rev-vdW-DF2 gives Ge (space group P43212) a total energy with respect to the diamond structure of 98.72 meV/atom.
SevenNet-0 (machine-learned potential) predicts that hcp Sn (space group P63/mmc) (remark: doubtful: it includes the strain energy of another functional's geometry) has a total energy with respect to the diamond structure of 29.46 meV/atom.
PBE+D4 gives C (space group #148) (remark: doubtful: it includes the strain energy of another functional's geometry) a total energy with respect to the diamond structure of 839.5 meV/atom.
PBEsol gives Si-III a total energy with respect to the diamond structure of 119.9 meV/atom.